Simulation summary

Formula	Space group	System	Functional	Average nearest-neighbor distance ⟨dNN⟩ [Å]	min. Ca–1NN distance [Å]	Longest Ca–neighbour distance in the first coordination sphere [Å]
CaAu5Si2	Immm	+1% uniaxial strain along [010], other dimensions held	r²SCAN	2.518	3.316	3.851